First-principles data

Q: What does PBEsol give for tetragonal TaNb2BiO10 [No. 81]?
A: The density is 6.289 g/cm3, the mean nearest-neighbour distance is 1.888 angstrom, the unit cell dimension a is 6.997 angstrom, the unit-cell parameter c is 3.968 angstrom and the average Bi-site bond length (4 nearest neighbors) is 1.998 angstrom.

Task: estimate the PBEsol result for hexagonal Sr5Bi3 [No. 193].
Answer: density 5.931 g/cm3, mean nearest-neighbour distance 3.361 angstrom, unit cell dimension a 9.641 angstrom, unit-cell parameter c 7.408 angstrom and mean first-shell distance at the Sr site 3.683 angstrom
Experiment gives it a density of 5.77 g/cm³ (Mn5Si3 type, X-ray diffraction) and a = 9.63, c = 7.63 Å (Mn5Si3 type, X-ray diffraction).

Q: What does rev-vdW-DF2 give for hexagonal NbPF [No. 187]?
A: The density is 5.014 g/cm3, the mean nearest-neighbour distance is 2.421 angstrom, the unit cell dimension a is 2.915 angstrom, the unit-cell parameter c is 12.86 angstrom and the mean first-shell distance at the Nb site is 2.586 angstrom.

Q: What does PBE give for rhombohedral InBAsSb [No. 160]?
A: The density is 6.194 g/cm3, the mean nearest-neighbour distance is 2.317 angstrom, the unit cell dimension a is 3.351 angstrom, the unit-cell parameter c is 26.66 angstrom and the average B-site bond length (4 nearest neighbors) is 2.116 angstrom.

Q: What does PBEsol give for rhombohedral B7P3Sb4 [No. 160]?
A: The density is 5.130 g/cm3, the mean nearest-neighbour distance is 2.068 angstrom, the unit cell dimension a is 3.497 angstrom, the unit-cell parameter c is 60.11 angstrom and the average B-site bond length (4 nearest neighbors) is 2.146 angstrom.

Q: What does rev-vdW-DF2 give for hexagonal MoTaTe4 [No. 187]?
A: The density is 8.356 g/cm3, the mean nearest-neighbour distance is 2.768 angstrom, the unit cell dimension a is 3.606 angstrom, the unit-cell parameter c is 13.89 angstrom and the average Ta-site bond length (6 nearest neighbors) is 2.792 angstrom.

Task: estimate the PBE result for L21 TiCo2Mn.
Answer: density 7.362 g/cm3, mean nearest-neighbour distance 2.528 angstrom, unit cell dimension a 5.839 angstrom and average Mn-site bond length (8 nearest neighbors) 2.528 angstrom

Task: estimate the PBE result for Rh [Fd-3m].
Answer: density 11.32 g/cm3, mean nearest-neighbour distance 2.666 angstrom, unit cell dimension a 7.130 angstrom and mean first-shell distance at the Rh site 2.788 angstrom
As measured, Rh (Fm-3m) has a density of 12.41 g/cm³ (wrought metal).

Q: What does PBEsol give for tetragonal CoCu [No. 123]?
A: The density is 9.253 g/cm3 and the mean nearest-neighbour distance is 2.436 angstrom.

Task: estimate the PBE+D3(BJ) result for hexagonal AsVSe4 [No. 187].
Answer: density 5.860 g/cm3, mean nearest-neighbour distance 2.572 angstrom, unit cell dimension a 3.356 angstrom, unit-cell parameter c 12.83 angstrom and average As-site bond length (6 nearest neighbors) 2.644 angstrom

Q: What does PBE give for monoclinic ZrSnGe3SiN8 [No. 6]?
A: The density is 4.894 g/cm3, the mean nearest-neighbour distance is 1.852 angstrom, the unit cell dimension a is 8.202 angstrom, the b lattice parameter is 3.196 angstrom, the unit-cell parameter c is 8.254 angstrom and the conventional unit-cell parameter β is 117.0 deg.

Q: What does r2SCAN give for pyrite-type platinum dibismuthide?
A: The density is 13.12 g/cm3, the mean nearest-neighbour distance is 2.799 angstrom, the unit cell dimension a is 6.770 angstrom and the average Bi-site bond length (4 nearest neighbors) is 2.856 angstrom.
When it is measured, the density is 13.526 g/cm³ (pyrite, 298 K) and a = 6.69 Å (α cP12).

Q: What does PBEsol give for AgZn2GaS4 [Pmn21]?
A: The density is 4.481 g/cm3, the mean nearest-neighbour distance is 2.327 angstrom, the unit cell dimension a is 7.741 angstrom, the b lattice parameter is 6.603 angstrom, the unit-cell parameter c is 6.330 angstrom and the average Zn-site bond length (4 nearest neighbors) is 2.327 angstrom.

Task: estimate the PBEsol result for hexagonal TiMn2 [No. 194].
Answer: density 7.171 g/cm3, mean nearest-neighbour distance 2.441 angstrom, unit cell dimension a 4.674 angstrom, unit-cell parameter c 7.721 angstrom and average Mn-site bond length (6 nearest neighbors) 2.359 angstrom
Measurements on TiMn2 (P63/mmc) find a = 4.826, c = 7.924 Å (MgZn2 type (C14)).

Task: estimate the PBEsol result for NbSiC2 [P3m1] (P3m1 order with 38% unlike pairs).
Answer: density 4.956 g/cm3, mean nearest-neighbour distance 1.958 angstrom, unit cell dimension a 3.199 angstrom and unit-cell parameter c 21.94 angstrom

Task: estimate the PBE result for cubic TiCo2Hg [No. 225].
Answer: density 10.93 g/cm3, mean nearest-neighbour distance 2.624 angstrom, unit cell dimension a 6.060 angstrom and average Hg-site bond length (8 nearest neighbors) 2.624 angstrom